DFT results

With r²SCAN, we obtain for HfZr₃ (space group Pmm2) a bulk modulus of 99 GPa.

Calculations on Zr10BSb6 (space group P-31m) with r²SCAN yield a bulk modulus of 122 GPa.